With r²SCAN + SOC, we obtain for the thallium manganese vanadium fluoride Tl3Mn2VF9 (space group P-3m1) an orbital moment per V atom (M ∥ c) of -0.019 μB and an orbital moment μL of V for spins parallel to the a axis of -0.019 μB.

With r²SCAN, we obtain for the manganese cobalt boride MnCoB2 (space group Amm2) an interband contribution to ε2 at 0.5 eV of 27, an interband contribution to ε2 at 0.75 eV of 32, an interband contribution to ε2 at 1 eV of 26, an interband contribution to ε2 at 1.25 eV of 22, an interband contribution to ε2 at 1.5 eV of 20 and an interband contribution to ε2 at 2 eV of 20.